## amorphous InGaZnO₄, Ga atom (bonded to 4 O; 3.69 Å from the defect) at an O vacancy (charge 0; the missing O was bonded to 1 In and 3 Zn; nearest metals Zn at 1.7 Å, Zn at 1.9 Å, In at 2.0 Å, Zn at 2.5 Å and Ga at 3.5 Å)
HSE06 on r2SCAN geometries results
remark: such values missed their lab check; a learned potential made the glass; it may ionize in a larger cell
⁷¹Ga QCC (C_Q): 18.6 MHz

## amorphous Ga₂O₃, Ga atom (bonded to 5 O at 1.89 to 1.95 Å), defect-free, melt-quenched sample 1
r²SCAN results
remark: such values missed their lab check; a learned potential made the glass
⁷¹Ga QCC (C_Q): 12.4 MHz
EFG asymmetry parameter η: 0.80

## amorphous oxide with a metal composition of In:Ga:Zn = 1:3:2, Ga atom (with a share of the trapped electrons; neighbours O at 1.84, 1.89 and 1.91 Å; nearest metal In at 2.70 Å; 1.37 Å from the defect) at an O vacancy holding one H (charge -1; as H on metal; the missing O was bonded to 3 Ga; nearest metals Ga at 1.4 Å, In at 2.1 Å, Zn at 2.4 Å, Ga at 3.3 Å and Ga at 3.4 Å)
HSE06 on r2SCAN geometries results
remark: such values missed their lab check; a learned potential made the glass; metals trap two of the electrons, and in HSE06 such forms are almost never as stable as charge +1
⁷¹Ga QCC (C_Q): 15.0 MHz
EFG asymmetry parameter η: 0.80

## amorphous oxide with a metal composition of In:Ga:Zn = 1:2:1, Ga atom (bonded to 4 O; 3.20 Å from the defect) at an O vacancy (charge +2; the missing O was bonded to 1 In and 2 Ga; nearest metals Ga at 2.1 Å, In at 2.4 Å, Ga at 2.5 Å, Ga at 3.2 Å and Ga at 3.4 Å)
LAK on r2SCAN geometries results
remark: such values missed their lab check; a learned potential made the glass
⁷¹Ga QCC (C_Q): 18.0 MHz